DFT results

Ru(0001) with adsorbed RuH(PF2)2(PF3) by r2SCAN+rVV10//rev-vdW-DF2 (remark: the same calculation in rev-vdW-DF2 missed its lab check) → energy of formation from Ru(s), HF(g), PH3(g) and H2(g) -9.15 eV
AlH2(N(CH3)3) adsorbed on Al-terminated θ-CuAl2(001) by RPBE//rev-vdW-DF2 (remark: the same calculation in rev-vdW-DF2 missed its lab check) → energy of formation from Al(s), CH4(g), NH3(g) and H2(g) 2.61 eV
interstitial N2 in an amorphous In–Ga–Zn oxide with atomic ratio In:Ga:Zn = 4:1:1, at a site beside a void where it rests at charge 0 as an N2 molecule, with N bonded to no metal, and N bonded to no metal, Fermi level at the conduction band minimum, against N2 gas by r²SCAN (remark: a learned potential made the glass; not checked against measurements; without dispersion; one site in one model) → formation energy of the defect in the 0 charge state 1.14 eV
interstitial O in amorphous In-Ga-Zn oxide (In:Ga:Zn = 1:4:1), at a site where it rests at charge 0 as a peroxide ion, with O bonded to Ga at 1.90 Å, Zn at 2.00 Å, and O bonded to Ga at 2.00 Å, Ga at 2.18 Å, Fermi level at the conduction band minimum, against ½O2 by r²SCAN (remark: a learned potential made the glass; not checked against measurements, and a related check on crystals missed; one site in one model) → formation energy of the defect in the 0 charge state 1.05 eV, formation energy of the defect in the -2 charge state -1.91 eV
SiH3SiH2 on a tetragonal MoSi2(110) surface terminated by both Mo and Si atoms by r2SCAN+rVV10//rev-vdW-DF2 (remark: the same calculation in rev-vdW-DF2 missed its lab check; an adsorbate has partly split) → reaction energy of formation from gaseous SiH4 and gaseous H2 -2.28 eV
single C atom bound to the Al/Sc-terminated Al3Sc(111) slab already bearing 14.6 N adatoms per nm², 1.16 nm² cell by optB88-vdW//rev-vdW-DF2 (remark: the same calculation in rev-vdW-DF2 missed its lab check on clean surfaces; the surface itself rearranges; the layer rearranges into a higher form than its reference, and a lower one may exist; the layer has a lower arrangement that the search missed; may include a further rebuilding of the surface) → reaction energy of formation from gaseous CH4 and gaseous H2 0.48 eV
SiBrCH3 on Si-terminated C54-TiSi2(111) by RPBE//rev-vdW-DF2 (remark: the same calculation in rev-vdW-DF2 missed its lab check) → formation energy with CH4(g), SiH4(g), HBr(g) and H2(g) as reference species -0.37 eV
one Cl atom replacing one O atom in a-InGaZnO4 cooled at a rate of 3 K ps⁻¹, mean over sites, Fermi level at the conduction band minimum, against ½Cl2 and ½O2 by r²SCAN (remark: a learned potential made the glass; not checked against measurements; some of its traps are shallow in r2SCAN, and may ionise in a larger cell) → formation energy of the defect in the -1 charge state 3.49 eV
Mo (space group Im-3m, no. 229), V_{Mo}^{×} by r²SCAN (remark: not checked against measurements) → defect formation energy, ΔE_f 3.11 eV
atomic Al adsorbed on Al-terminated RuAl(100) precovered with 20.5 O per nm², 1.07 nm² cell by rev-vdW-DF2 (remark: this method missed its lab check on clean surfaces; the surface itself rearranges; an adsorbed state may be short-lived; the layer has a lower arrangement that the search missed; may include a further rebuilding of the surface) → formation energy with solid elemental Al as reference -2.67 eV, adsorption energy penalty vs. the clean surface (positive = weaker binding) -3.44 eV
an interstitial O2 molecule in amorphous In-Ga oxide (In:Ga = 1:2), at a site beside a void where it rests at charge 0 as a triplet O2 molecule, with O bonded to In at 2.61 Å, and O bonded to no metal, Fermi level at the conduction band minimum, against O2 gas by HSE (remark: a learned potential made the glass; not checked against measurements, and a related check on crystals missed; without dispersion; one site in one model) → formation energy of the defect in the 0 charge state 0.99 eV, formation energy of the defect in the -1 charge state 0.21 eV, formation energy of the defect in the -2 charge state -0.38 eV
CH2 adsorbed on Si-terminated CoSi2(111) with 16.1 × 10¹⁴ atoms/cm² of predeposited Si, 1.12 nm² cell by rev-vdW-DF2 (remark: this method missed its lab check on clean surfaces) → reaction energy of formation from gaseous CH4 and gaseous H2 1.40 eV, adsorption energy penalty vs. the clean surface (positive = weaker binding) 0.61 eV